Computed values

r2SCAN meta-GGA gives the (001) face of LuFe2Si2 (space group #139) (remark: on (001), with the saddle 0.42 eV below the gas) a barrier to splitting gaseous NH3 in r2SCAN of 0.00 eV.